First-principles data

HSE06 on r2SCAN+rVV10 geometries gives wurtzite Al0.67Sc0.33N with Gd on 12.5% of the cation sites (stress-free, one quasi-random Al26Sc16Gd6N48 cell, uniform polarization reversal through the layered hexagonal structure) (remark: 4f levels left out) a calculated band gap (at the transition state) of 2.1 eV.
r2SCAN+rVV10 predicts that cubic rocksalt (B1) Al0.75Sc0.25N doped with silicon on 12.5% of the cation sites, charge-balanced by vacancies on 4.17% of the cation sites (no applied stress, one SQS realization with cell contents Al28Sc12Si6N48) (remark: the same calculation in HSE06 missed its lab check) has a calculated band gap (counting any defect levels) of 2.0 eV.
HSE06 on r2SCAN+rVV10 geometries gives polar Pca2₁ ZrO2 containing Sr on 3.12% of cation sites together with compensating O-site vacancies on 1.56% of O sites ((001) film, +2% biaxial strain, Zr31SrO63 SQS cell, homogeneous polarization switching with polar and spacer layers interchanged) a calculated band gap (at the transition state) of 5.1 eV.
HSE06 on r2SCAN+rVV10 geometries gives lanthanum and tantalum co-doped ZrO2, monoclinic P21/c polymorph, 3.12% and 3.12% of cation sites respectively (no applied stress, one SQS realization with cell contents Zr30LaTaO64) (remark: not checked against measurements) a calculated band gap (counting any defect levels) of 5.2 eV.
HSE06 hybrid DFT predicts that ZrO2 in the monoclinic P21/c phase with cation-site fractions of 3.12% Al and 3.12% Y and a compensating O-site vacancy fraction of 1.56% (no applied stress, one SQS realization with cell contents Zr30AlYO63) (remark: not checked against measurements) has a calculated band gap (counting any defect levels) of 5.2 eV.
PBEsol with spin-orbit coupling gives an α-In2Se3-type monolayer of In2Se3 (at +1% biaxial strain, relaxed from a polar start, fourfold metal below and sixfold above) (remark: not checked against measurements) a calculated band gap of 0.8 eV.
HSE06 on r2SCAN+rVV10 geometries predicts that wurtzite-type Ga0.75Sc0.25N with lutetium substituted on 8.33% of the cation sites (zero pressure, single Ga32Sc12Lu4N48 SQS realization, lowest switching path found with all atoms free to move independently, 48 f.u.) has a calculated band gap (at the transition state) of 3.2 eV.
GGA-PBEsol gives Al0.67Sc0.33N in the flat-layer P6_3/mmc-type hexagonal structure (planarity imposed), 16.7% of cation sites occupied by Gd (no applied stress, one SQS realization with cell contents Al24Sc16Gd8N48) (remark: the same calculation in HSE06 missed its lab check; 4f levels left out) a calculated band gap (counting any defect levels) of 0.9 eV.
HSE06 on r2SCAN+rVV10 geometries predicts that monoclinic (P21/c) HfO2 with Si on 6.25% of the cation sites (clamped to the polar phase's (001) plane at +3% biaxial strain, in its own lowest orientation, one quasi-random Hf30Si2O64 cell) (remark: not checked against measurements) has a calculated band gap (counting any defect levels) of 5.8 eV.
HSE06 on r2SCAN+rVV10 geometries gives monolayer HfS2 supported by a polar CuInP2S6 monolayer (√3×√3 overlayer rotated by 30° on a 1×1 polar layer strained to match it, the polar layer's out-of-plane polarization pointing into HfS2, which sits on the side holding the Cu) (remark: not checked against measurements) a calculated band gap of 1.6 eV.
r2SCAN+rVV10 predicts that a 5-layer WS2 slab with the stacking sequence AbA-BaB-AcA-BaB-AbA (stacking sequence read from the bottom up, capital letters denote anions) (remark: not checked against measurements) has a calculated band gap of 1.2 eV.
HSE06 on r2SCAN+rVV10 geometries predicts that antipolar orthorhombic (Pbca) Hf0.5Zr0.5O2 doped with 12.5 cat.% Gd, charge-compensated by oxygen vacancies on 3.12% of the O sites (no applied stress, one SQS realization with cell contents Hf14Zr14Gd4O62) (remark: not checked against measurements; 4f levels left out) has a calculated band gap (counting any defect levels) of 5.3 eV.
HSE06 on r2SCAN+rVV10 geometries predicts that polar Pca2₁ HfO2 containing Sc on 6.25% of cation sites together with compensating O-site vacancies on 1.56% of O sites ((111) film, +1% biaxial strain, one Hf30Sc2O63 SQS) (remark: not checked against measurements) has a calculated band gap (counting any defect levels) of 5.1 eV.
HSE06 on r2SCAN+rVV10 geometries gives polar Pca2₁ Hf0.5Zr0.5O2 containing Bi on 18.8% of cation sites together with compensating O-site vacancies on 4.69% of O sites (zero pressure, single Hf13Zr13Bi6O61 SQS realization, uniform (no nucleation or domain walls) switching via Pbcm with through-plane O displacement past the cations) a calculated band gap (at the transition state) of 3.2 eV.
HSE06 hybrid DFT gives vacancy-compensated Pb-doped ZrO2 (monoclinic, P21/c) with 6.25% Pb on cation sites and 3.12% vacancies on O sites (no applied stress, one SQS realization with cell contents Zr30Pb2O62) (remark: not checked against measurements) a calculated band gap (counting any defect levels) of 4.0 eV.
optB86b-vdW predicts that a 5-layer stack of BN in Ab Bc Cb Ac Ca stacking (sites lettered from the bottom, anions in capitals) (remark: not checked against measurements) has a calculated band gap of 4.1 eV.
r2SCAN meta-GGA predicts that NaCl-type AlN with 16.7% Ca and 8.33% V substitution on the cation sublattice (no applied stress, one SQS realization with cell contents Al36Ca8V4N48) (remark: the same calculation in HSE06 missed its lab check) has a calculated band gap (counting any defect levels) of 1.2 eV.
HSE06 on r2SCAN+rVV10 geometries gives wurtzite Al0.75Sc0.25N with Y on 8.33% of the cation sites ((0001) film at -1% biaxial strain, one quasi-random Al32Sc12Y4N48 cell) (remark: this method missed its lab check) a calculated band gap (counting any defect levels) of 4.6 eV.
HSE06 on r2SCAN+rVV10 geometries gives Al0.75Sc0.25N in the flat-layer P6_3/mmc-type hexagonal structure (planarity imposed), 16.7% of cation sites occupied by Y (epitaxially strained to the (0001) plane of the wurtzite phase at 0% biaxial strain, single Al28Sc12Y8N48 SQS) (remark: this method missed its lab check) a calculated band gap (counting any defect levels) of 2.4 eV.
HSE06 on r2SCAN+rVV10 geometries predicts that the tetragonal (P42/nmc) phase of HfO2 doped with Gd on 6.25% of cation sites, with 1.56% of the O sites vacant for charge compensation (on a (001) polar-phase template at +3% epitaxial strain, in its own energetically favored orientation, one Hf30Gd2O63 quasirandom configuration) (remark: not checked against measurements; the tetragonal cell is distorted, and is tetragonal only on average; 4f levels left out) has a calculated band gap (counting any defect levels) of 6.1 eV.
HSE06 hybrid DFT predicts that wurtzite-type AlN with lanthanum substituted on 25% of the cation sites (no applied stress, one SQS realization with cell contents Al36La12N48) (remark: this method missed its lab check) has a calculated band gap (counting any defect levels) of 3.1 eV.
HSE06 on r2SCAN+rVV10 geometries gives wurtzite GaN co-doped with Zn (25% of cation sites) and Hf (25% of cation sites) (0 GPa, one Ga24Zn12Hf12N48 quasirandom supercell, spatially uniform +P to −P switching through P6_3/mmc) a calculated band gap (at the transition state) of 2.1 eV.
HSE06 on r2SCAN+rVV10 geometries gives Mg-Hf codoped zincblende GaN with 8.33% and 8.33% of the cations replaced, respectively (no applied stress, one SQS realization with cell contents Ga40Mg4Hf4N48) (remark: this method missed its lab check) a calculated band gap (counting any defect levels) of 2.9 eV.
DD-PBE0 on r2SCAN+rVV10 geometries predicts that Al-substituted rutile TiO2 (16-f.u. supercell, 2 Al_Ti, 1 oxygen vacancy) ((100) epilayer, +2% biaxial strain, most stable atomic arrangement identified, sp. gr. P1) (remark: not checked against measurements; the rutile cell can't hold a distortion that may lower it) has a calculated band gap of 3.4 eV.